{"compound": "C6H8ClCuN2", "space_group": "C2/c", "system": "(100)-oriented surface, top layer 2 H, then H", "method": "r2SCAN+rVV10", "E_cleav [meV/Å²]": 16.5, "half the trace of the surface stress tensor (tensile positive) [N/m]": 0.1}
{"compound": "1T-titanium ditelluride", "space_group": "P-3m1", "system": "(0001)-oriented surface, top layer Te, then Ti", "method": "r2SCAN+rVV10", "E_cleav [meV/Å²]": 23.4, "half the trace of the surface stress tensor (tensile positive) [N/m]": 0.2}
{"compound": "CdI2-type tin diselenide", "system": "(0001)-oriented surface, top layer Se, then Sn", "method": "r2SCAN+rVV10", "E_cleav [meV/Å²]": 17.8, "half the trace of the surface stress tensor (tensile positive) [N/m]": 0.1}
{"compound": "TaSe3", "space_group": "P21/m", "system": "(10-1) surface, ending in Se over Se and Se", "method": "r2SCAN+rVV10", "E_cleav [meV/Å²]": 25.4, "half the trace of the surface stress tensor (tensile positive) [N/m]": 0.1}
{"compound": "C12H12CdN12", "space_group": "P-1", "system": "(101) surface, ending in half a plane of N over C, half a plane of N and C", "method": "r2SCAN+rVV10", "E_cleav [meV/Å²]": 18.2, "occupied surface-state energy relative to the VBM [eV]": 0.29, "half the trace of the surface stress tensor (tensile positive) [N/m]": 0.1}
{"compound": "Bi2SbTe3", "space_group": "P-3m1", "system": "(0001)-oriented surface, top layer Te, then Bi, Te, Bi, Te and Sb", "method": "r2SCAN+rVV10", "E_cleav [meV/Å²]": 19.4, "half the trace of the surface stress tensor (tensile positive) [N/m]": 0.2}
{"compound": "SnS2 (tin disulfide)", "space_group": "P63/mmc", "system": "(0001)-oriented surface, top layer S, then Sn", "method": "r2SCAN+rVV10", "E_cleav [meV/Å²]": 10.1, "half the trace of the surface stress tensor (tensile positive) [N/m]": -0.1}
{"compound": "TiTe5", "space_group": "Cmcm", "system": "(010) surface, ending in 2 Te over Te", "method": "r2SCAN+rVV10", "E_cleav [meV/Å²]": 18.3, "half the trace of the surface stress tensor (tensile positive) [N/m]": -0.1}
{"compound": "Bi2Ge2S5", "space_group": "P-3m1", "system": "(0001)-oriented surface, top layer S, then Bi", "method": "r2SCAN+rVV10", "E_cleav [meV/Å²]": 18.2, "half the trace of the surface stress tensor (tensile positive) [N/m]": 0.1}
{"compound": "NpI3 (neptunium triiodide)", "space_group": "Cmcm", "system": "(010)-oriented surface, top layer I, then 2 I", "method": "r2SCAN+rVV10", "E_cleav [meV/Å²]": 15.7, "half the trace of the surface stress tensor (tensile positive) [N/m]": 0.0}
{"compound": "Ge3F8", "space_group": "P21/c", "system": "(10-2)-oriented surface, top layer GeF, then F", "method": "r2SCAN+rVV10", "E_cleav [meV/Å²]": 23.9, "half the trace of the surface stress tensor (tensile positive) [N/m]": 0.3}
{"compound": "Sb2Se3", "space_group": "P21/c", "system": "(010) surface, ending in Se over Se and 2 Sb", "method": "r2SCAN+rVV10", "E_cleav [meV/Å²]": 25.3, "half the trace of the surface stress tensor (tensile positive) [N/m]": 0.0}
{"compound": "2H-molybdenum disulfide", "system": "(0001)-oriented surface, top layer S, then Mo", "method": "r2SCAN+rVV10", "E_cleav [meV/Å²]": 22.7, "half the trace of the surface stress tensor (tensile positive) [N/m]": 0.1}
{"compound": "Sb3Se4", "space_group": "C2/m", "system": "(001)-oriented surface, top layer Se, then Sb", "method": "r2SCAN+rVV10", "E_cleav [meV/Å²]": 18.8, "half the trace of the surface stress tensor (tensile positive) [N/m]": 0.2}
{"compound": "2H-MoSe2", "space_group": "P63/mmc", "system": "(0001) surface, ending in Se over Mo", "method": "r2SCAN+rVV10", "E_cleav [meV/Å²]": 22.4, "half the trace of the surface stress tensor (tensile positive) [N/m]": 0.1}
{"compound": "PdTe2", "space_group": "Cmce", "system": "(001) surface, ending in Te over Pd", "method": "r2SCAN+rVV10", "E_cleav [meV/Å²]": 34.0, "half the trace of the surface stress tensor (tensile positive) [N/m]": 0.6}